Calculations on an O atom (bonded to 1 In and 2 Ga at 1.84 to 2.23 Å) in amorphous InGaZnO4 with a low mass density of 5.53 g cm⁻³ (defect-free quenched configuration #4) with HSE06 on r²SCAN geometries (remark: such values missed their lab check; a learned potential made the glass; the sign means little, as η is near 1) yield a ¹⁷O C_Q of 5.31 MHz.